* (110)-oriented B1 InP surface, 3.9 Å film: PBE theoretical band gap 0.00 eV [experiment: bulk InP (cubic (-43m), F-43m): band gap 1.35 eV]
* scandium gallium nitride (Sc2GaN3) [P-3m1], (10-10) face, 5.5 Å film: PW91 theoretical band gap 2.04 eV
* (0001)-oriented beta-Ge3N4 surface [P63/m], 4.6 Å film: LDA theoretical band gap 0.35 eV
* Si4GeC3 [P1]: PBEsol theoretical band gap 0.00 eV
* Cd2Hg2TeSSe2 [Pm]: r2SCAN theoretical band gap 0.00 eV
* BiSbS3 [Cm], sheet, 2 layers: PBE+D4 theoretical band gap 0.99 eV
* Ga6As3PSb2 [P1]: PBEsol+D3 theoretical band gap 0.23 eV
* Sc2GaAlO6 [R3]: PBE0 theoretical band gap 6.98 eV
* (11-20)-oriented ordered Mg0.5Zn0.5Se surface [P3m1], 8.2 Å film: GLLB-SC theoretical band gap 4.32 eV
* yttrium scandium aluminum oxide (Y2ScAlO6) [R3]: PBEsol theoretical band gap 4.57 eV
* TlBiSeTe [R3m]: PBE0@PBE theoretical band gap 0.91 eV
* BaNbSbO6 [P312]: HSE06@PBE theoretical band gap 4.21 eV